Within PBEsol ΔSCF on r²SCAN+rVV10 geometries, a surface Hf atom (bonded to 6 O, and to N of the adsorbate; 1.8 Å below the adsorbate-free surface's top heavy atom) beside intact adsorbed tBuNH2 on monoclinic HfO2(-111) hydroxylated to 2.3 bridged and 2.3 terminal OH groups/nm² (adsorbed at an areal density of 0.76/nm²) (remark: its lab check passed, but had no case like this; its calibration, in a metal, may not carry over; less sure for a transition metal in a compound) is found to have a core-level Hf 4f7/2 binding energy (from the vacuum level of the adsorbate-free surface, calibrated to one measured line) of 21.09 eV.